Calculated properties

Calculations on breakdown of SiI₂(CH₃)₂ already adsorbed on copper (111) into SiI₂CH₃* and CH₃* with r2SCAN+rVV10//rev-vdW-DF2 (remark: the same calculation in rev-vdW-DF2 missed its lab check; the path may rise further; only an estimate, as no saddle converged; further bonds break past the saddle; the top lies below the separated reactants or products) yield an activation barrier relative to the adsorbed reactant of 0.30 eV and an ETS − E(gas-phase reactant) of -0.69 eV.
Calculations on an O atom (bonded to 1 In and 2 Ga at 1.80 to 2.35 Å) in amorphous In-Ga-Zn oxide (In:Ga:Zn = 1:2:1) (defect-free, quenched sample 5) with LAK on r2SCAN geometries (remark: such values missed their lab check; a learned potential made the glass) yield a ¹⁷O quadrupole coupling constant (C_Q) of 5.37 MHz.
Calculations on the reaction Al-O + CH3OH → Al-OCH3 + H-O of one molecule with one Al-O bond in a-LaAlO₃ (at one 1.75 Å bond picked as typical, with the attacked Al bonded to 4 O, and the leaving O to 2 Al and 2 La at angles of 85°, 121° and 126° to the bond) with rev-vdW-DF2 on r2SCAN+rVV10 geometries (remark: not checked against measurements; a learned potential made the glass; other bonds change too; the search is unsure in glasses with a metal) yield a pre-reaction complex (PRC) formation energy from the free gas molecule and the empty glass host of 2.54 eV.
With DFT (PBEsol), we obtain for a step kink (step edge ∥ [11̄1]) on the (110) surface of NiAl (nickel monoaluminide) [#221] (unreconstructed, from the vicinal (10 7 -2) surface with kinks 11.6 Å apart and terraces 8.5 Å wide, the sort of kink that has 0.5 more Al atoms than the crystal and its terraces would have, mean over the Al atoms with 10 neighbours within 2.98 Å) an outward displacement from the bulk position normal to the vicinal surface of 0.08 Å and a mean signed deviation of bond lengths from their bulk values of 0.6 %.
With PBE0-D3(BJ)//ωB97X-D3(BJ), we obtain for the gas-phase reaction Sn(CH₃)₂Cl₂ + HCl → Sn(CH₃)Cl₃ + CH₄ a ΔHr(T = 298 K) of -90.8 kJ mol⁻¹.
With r2SCAN+rVV10, we obtain for the reaction PH3(g) → PH2* + H* (dissociative adsorption; PH2 goes to the In rest atom and H to the In adatom) at an adatom and the nearest rest atom (bare In and bare In) on InN(0001)-(2×2)-In_ad, clean surface (1.30 nm² cell) (remark: this method missed its lab check on barriers; its electronic state is in doubt) an apparent barrier referenced to separated reactants of -0.28 eV and a reverse activation barrier Ea(rev) of 1.06 eV.
With RPBE, we obtain for an ordered alloy formed by replacing 1 out of every 8 Ga atoms with Si in GaN (gallium(III) nitride) [#186] (wurtzite structure, neutral Ga7SiN8 cell of symmetry P3m1, in tension along [0001], other stresses relaxed) a true stress at 10.9% tensile strain of 18.7 GPa and a true stress at 12.5% tensile strain of 18.2 GPa.
With hybrid DFT (HSE06), we obtain for a vacancy of O next to a vacancy of Si in alpha-quartz SiO2 [P3221] (in its lowest form at each charge) (remark: depends on the cell's size; not checked against measurements) a relaxation volume at charge -2, Fermi level at the top of the valence band of -100.2 Å3, a trace of the relaxation volume tensor for q = -2, EF at the CBM of -133.9 Å3, a change in formation energy per unit tensile biaxial strain in the (001) plane for charge state -2 with the Fermi level at the valence band maximum of 396 meV/%, a strain sensitivity of the defect formation energy under [100] uniaxial tensile stress, signed minimum over orientations (q = -2, Fermi level at VBM) of 11 meV/% and a strain coefficient of the formation energy (tension positive) for uniaxial loading along [100] with free lateral relaxation, most positive over orientations, charge -2, Fermi level at EV of 414 meV/%.
With DFT (r2SCAN), we obtain for S-doped GaSb (F-43m, 5.5×10²⁰ cm⁻³, 3.12% of Sb sites substituted) (periodic array of neutral dopants, at the undoped r2SCAN+rVV10 lattice, site symmetry -43m) (remark: not checked against measurements) an avg. NN bond length at the S atom of 2.523 Å, a S offset from the regular lattice position of 0.00 Å and a mean NN distance dNN of the replaced atom (undoped host) of 2.643 Å.
Calculations on the gas-phase insertion WH2Cp2 + SiHCl → WH(SiH2Cl)Cp2 with PW6B95-D3(BJ)//ωB97X-D3(BJ) (remark: the same calculation in ωB97M-V missed its lab check on activation energies) yield a ΔH‡(298 K) relative to separated reactants on the singlet surface of -44.5 kJ mol⁻¹.
Calculations on a Ga vacancy near the interface of SiO2 on GaN(1-100) (6.3 Å into the GaN from interface 1, at a site bonded to 4 N) with DFT (r2SCAN) (remark: one site in one model; the same calculation in HSE06 missed its lab check) yield a 0/-1 CTL relative to the GaN VBM of 0.99 eV, a -1/-2 CTL relative to the GaN VBM of 1.39 eV and a -2/-3 CTL relative to the GaN VBM of 1.86 eV.
With DD-PBE0 on HSE06 geometries, we obtain for a defect pair of a Nb-for-Hf substitution and a Sr-for-Hf substitution in monoclinic hafnia [#14] (charge -2, spin 1/2, about C1 symmetry, nucleus: Hf with 7 O at 2.04 to 2.25 Å, 3.55 Å from the atom with the most spin) a N↑ − N↓ in the atom's Voronoi cell of 0.001 electrons.
Calculations on ZnO (P63mc) with Br on 1.39% of the O sites (5.9×10²⁰ cm⁻³) (periodic array of neutral dopants, at the undoped r2SCAN lattice, no spin-orbit coupling) with TASK on r2SCAN geometries (remark: the same calculation in HSE06 missed its lab check) yield a theoretical band gap change of the undoped host at the same electron concentration in a jellium background of -0.029 eV, an optical band gap widening (undoped host, same electron concentration, jellium background) of 0.857 eV, an optical mass m_opt with the donors replaced by host atoms and jellium at the same free-electron count of 0.397 m0 and a Drude plasma frequency of the pristine host with the same electron concentration and a uniform compensating background of 1.43 eV.
Calculations on the reaction Bi(CH3)3(g) → Bi(CH3)2* + CH3* (dissociative adsorption; Bi(CH3)2 goes to the P atom and CH3 to the In atom) at two bonded surface atoms (bare In and bare P) on InP(110) (clean surface) (1.47 nm² cell) with r2SCAN+rVV10 (remark: not checked against measurements) yield an initial-state adsorption energy ΔE_ads (negative if energetically favourable) of -0.90 eV and a final-state energy referenced to the separated reactants of -1.45 eV.
Calculations on a Co-for-B substitution in c-boron nitride (charge 0, spin 1, about Cs symmetry, nucleus: B with 4 N at 1.51 to 1.57 Å, 2.63 Å from the atom with the most spin) with hybrid DFT (HSE06) (remark: in a test radical the isotropic part was over 25% off the all-electron value) yield a boron-11 hyperfine tensor eigenvalue closest to zero of 0.01 MHz, an intermediate-magnitude principal value of A(¹¹B) of 0.39 MHz, a ¹¹B hyperfine tensor eigenvalue of largest magnitude of 3.53 MHz and a part of the ¹¹B hyperfine constant a_iso due to core-electron spin polarization of 0.01 MHz.
With PBEsol on r2SCAN geometries, we obtain for amorphous MoN with one added Zn atom (relaxed from the largest voids, mean over sites) (remark: not checked against measurements; a learned potential made the glass) an insertion energy relative to bulk Zn of 0.66 eV.
Calculations on the reaction N2H4* → NH2NH* + H* on Mo(110) precovered with 7.1 CO per nm² (1.12 nm² cell) with RPBE//rev-vdW-DF2 (remark: not checked against measurements) yield a reaction energy with each species adsorbed separately of -0.73 eV.
Calculations on an O atom (bonded to 2 Ga and 1 Zn; 2.82 Å from the defect) at an O vacancy with one H 2.2 Å away (charge -1; as H on metal; the missing O was bonded to 2 Ga and 1 Zn; the metals nearest to the vacant site are Ga at 1.4 Å, Ga at 1.6 Å, Zn at 2.4 Å, Ga at 2.7 Å and Zn at 3.1 Å) in amorphous Ga-Zn-O with Ga:Zn = 5:1 with HSE06 on r2SCAN geometries (remark: such values missed their lab check; a learned potential made the glass; metals trap two of the electrons) yield a ¹⁷O quadrupole coupling constant (C_Q) of 5.47 MHz.
Calculations on the aqueous cleavage of the Si-O bond of Si(OH)3-OAs(OH)2 (a cluster model of arsenic-doped oxide) by OH⁻ with N(CH3)4⁺ (3 further explicit waters, etchant at 1 mol/L, its parts already together, associative path) with ωB97M-V/C-PCM//B3LYP-D4 (remark: this method missed its lab check; the change with temperature is unreliable) yield a log₁₀(k_TST/s⁻¹) per bond (80 °C, [preassociated etchant] = 1 M) of 4.1.
With LAK on r2SCAN geometries, we obtain for a Ga atom (bonded to 4 O at 1.83 to 1.87 Å) (the lower in coupling of 2 such) in amorphous Ga-Zn-O with Ga:Zn = 2:1 (defect-free, quenched sample 3) (remark: such values missed their lab check; a learned potential made the glass) a quadrupole interaction constant C_Q of the ⁷¹Ga nucleus of -16.2 MHz.
Calculations on extra Na atom at an interstitial site near the amorphous HfO₂/amorphous InGaZn₄O₇ interface (1.0 Å into the amorphous InGaZn4O7 from interface 2, bonded to 6 O + 1 Zn at charge +1, Fermi level at the VBM of amorphous InGaZn4O7, against bcc Na) with HISS (remark: one site in one model; includes a wider rearrangement of the stack; the defect moves or rebonds away from this site; a hybrid's energy for a metal is a doubtful reference; not checked against measurements) yield a formation energy for a defect charge of +1 of -3.79 eV.
With DFT (r2SCAN), we obtain for a Zn atom (with a share of the trapped electrons; neighbours O at 2.03, 2.03 and 2.04 Å; nearest metal Zn at 2.67 Å; 1.66 Å from the defect) at an O vacancy with one H 3.4 Å away (charge -1; as H on metal; the missing O was bonded to 1 Ga and 2 Zn; the metals nearest to the vacant site are Zn at 1.6 Å, Zn at 1.7 Å, Zn at 2.1 Å, Zn at 2.2 Å and Zn at 3.3 Å) in amorphous In-Ga-Zn oxide (In:Ga:Zn = 1:1:4) (remark: not checked against measurements; a learned potential made the glass; it may ionize in a larger cell; metals trap two of the electrons, and in HSE06 such forms are almost never as stable as charge +1; includes a lasting rearrangement of the glass; without the cell's charged background, about 0.2 eV higher per unit of positive charge; with the core hole its sign may differ) an initial-state Zn 1s core-level binding energy shift relative to the Zn average in the defect-free film of 0.66 eV and a ΔEB(Zn 1s, initial state) with respect to the same site in the defect-free cell of 0.71 eV.
Calculations on vacancy-mediated Ir diffusion in Mo₂C (dimolybdenum carbide) [#60] (on Mo's site, paired with a vacancy of Mo, axes a < c < b) with optB86b-vdW on r2SCAN geometries (remark: not checked against measurements) yield a binding energy of the solute–vacancy pair (positive values mean binding) of 0.44 eV.
Calculations on the reaction Zr(N2H4)* + 4 F* → Zr vacancy + ZrF4(N2H4)(g) at a top Zr atom (originally bonded to 6 F; already out on the surface, 6.4 Å from its lattice site) on fluorinated m-ZrO₂(1̄11) with 18.0 F/nm² (in a rebuilt form of the surface, 1.33 nm² cell) with ωB97M-V//r2SCAN+rVV10 (remark: not checked against measurements; a state may be metastable; includes a rearrangement of the surface; the surface has many rebuilt forms, and lower ones may exist; the surface is metastable, as it has a lower form) yield a desorption energy of the volatile etch product of 2.93 eV.
Calculations on Pt at an Ti site in a-Ru₅₀Ti₅₀ (mean over sites) with PBEsol on r2SCAN geometries (remark: not checked against measurements; a learned potential made the glass; only 1 site gave a value) yield a substitution energy relative to bulk Pt and bulk Ti of -0.06 eV.
With DFT (r2SCAN), we obtain for Gd on In's site in InAl3As4 [P-43m] (an ordered alloy) a net atomic charge of Gd from Bader analysis, defect charge state 0 of 1.69 e.
With CCSD(T) with measured sublimation enthalpies and rev-vdW-DF2's formation energy of the solid, we obtain for the reaction Cu(P(CH3)3)(acac)(g) + [AlCl3]2(g) + 2 H2(g) → CuAl(s) + Al(acac)Cl2(g) + P(CH3)3(g) + 4 HCl(g) (acac: acetylacetonate) a ΔHr at 298 K of 2.70 eV.
Calculations on a Zn atom (bonded to 4 O; 3.13 Å from the defect) at an O vacancy holding one H (charge -1; as H on metal; the missing O was bonded to 4 Zn; nearest metals Zn at 1.9 Å, Zn at 1.9 Å, Zn at 2.0 Å, Zn at 2.5 Å and In at 3.0 Å) in amorphous In-Zn oxide (In:Zn = 1:5) with DFT (r2SCAN) (remark: such values missed their lab check; a learned potential made the glass; it may ionize in a larger cell; metals trap two of the electrons, and in HSE06 such forms are almost never as stable as charge +1) yield a zinc-67 quadrupolar coupling C_Q of 17.5 MHz and a quadrupolar asymmetry of 0.86.
With RPBE, we obtain for F diffusing along the Σ11 (113)[11̄0] STGB of fcc Ir (remark: the same calculation in r2SCAN missed its lab check) a migration barrier of the F_Ir–V_Ir complex in the [11̄0] direction of 2.06 eV, a migration barrier of the F_Ir–V_Ir complex in the [332̄] direction of 2.80 eV, a fluorine interstitial migration energy in the [11̄0] direction of 0.44 eV and a fluorine interstitial migration energy in the [332̄] direction of 1.32 eV.
Calculations on an O atom (bonded to 2 In and 1 Ga; 3.26 Å from the defect) (the higher in coupling of 2 such) at two interstitial H from a split H2 (charge 0; as one H on metal and a hydroxyl; the metals nearest to either H are In at 1.9 Å, In at 2.4 Å, Ga at 2.4 Å, In at 2.5 Å and In at 2.9 Å) in amorphous In-Ga-O with In:Ga = 3:1 with HSE06 on r2SCAN geometries (remark: such values missed their lab check; a learned potential made the glass) yield a ¹⁷O quadrupole coupling constant (C_Q) of 5.71 MHz.
Calculations on a surface C atom (bonded to H and 3 C; 0.1 Å above the adsorbate-free surface's top heavy atom) beside reacted Hf(NMe2)4 (split into C8H23HfN4 (on C) and H (on C)) on bare diamond(100), with symmetric dimers (2×1) (coverage 0.99 per nm²) with r2SCAN ΔSCF on r2SCAN+rVV10 geometries (remark: its lab check passed, but had no case like this; other products may be lower) yield an EB(C 1s) (adsorbate-free surface E_vac = 0, calibrated to one experimental line) of 290.25 eV, a C 1s core-level shift with respect to the substrate line of -0.70 eV, an initial-state component of the C 1s binding energy shift with respect to the substrate line of -0.81 eV and a final-state (screening) contribution to the C 1s binding energy shift from the substrate line of 0.11 eV.
Calculations on the surface step RhF₆* → RhF₅* + F* on the Si-terminated (011) facet of MnP-structured RhSi (axis convention b < a < c) at 12.6 Si/nm² precoverage (1.58 nm² cell) with optB88-vdW//rev-vdW-DF2 (remark: the same calculation in rev-vdW-DF2 missed its lab check on clean surfaces' barriers; the surface itself rearranges; the layer rearranges into a higher form than its reference, and a lower one may exist; the search may have missed a lower arrangement of the layer; no saddle was found on the path; the clean surface's value is doubtful; further bonds break past the saddle) yield an E_top − E_top(clean surface) for the proposed reaction path, both vs. gas phase of -1.74 eV.